C18H10Cl2 (space group P-1), at 2 GPa
functional: DD-PBE0
computed direct gap Eg,dir: 2.219 eV

RbZnCdBO3Cl2 (space group R3), at 0.5 GPa
functional: r²SCAN
computed direct gap Eg,dir: 4.165 eV

NaSeO2F (space group P21/m)
functional: HSE06
computed direct gap Eg,dir: 5.784 eV

HfOSe (space group P4/nmm), -2.25% biaxial strain in the (110) plane, other dimensions held
functional: r²SCAN
computed direct gap Eg,dir: 1.113 eV

HfZrSTeSe2 (space group Pm)
functional: HSE03
computed direct gap Eg,dir: 0.546 eV

inverse spinel Mg2TiO4 (space group Imma), +3% biaxial strain in the (010) plane
functional: HSE06
computed direct gap Eg,dir: 4.006 eV

Ca3GeO5 (space group I4/mcm)
functional: DD-PBE0
computed direct gap Eg,dir: 5.385 eV

Si2HCl5 (space group P21/c), +2.4% uniaxial strain along [001]
functional: HSE06+D3
computed direct gap Eg,dir: 6.198 eV